SevenNet-l3i5 (machine-learned potential) gives a neutral Ir-on-Mg antisite in MgIr2In (space group P4/mmm) (32-atom cell, from the pure elements) a formation enthalpy of 1.29 eV.
PBEsol predicts that a neutral H interstitial in orthorhombic HfZr₃N₂ (space group Cmmm) (24-atom cell, from the pure elements) has a formation enthalpy of -0.76 eV.
MACE-MPA-0 (machine-learned potential) gives a neutral Na vacancy (site 1 of 3) in Na3HgF6 (space group R3) (30-atom cell, from the pure elements) a formation enthalpy of 5.64 eV.
r2SCAN+SOC gives a neutral Al-on-Pd antisite defect (site 3 of 4) in tetragonal Zr₂Pd₉Al (space group P4/mmm) (24-atom cell, from the pure elements) (remark: doubtful: it includes the strain energy of another functional's geometry) a formation enthalpy of 1.04 eV.